RuCo2 [C2/m, no. 12]; LDA (remark: doubtful: it includes the strain energy of another functional's geometry); ΔEf: 0.20 eV atom⁻¹
SnCdO2 [Cmc21, no. 36]; rev-vdW-DF2; harmonic average of the effective mass of holes over crystal directions: 0.603 mₑ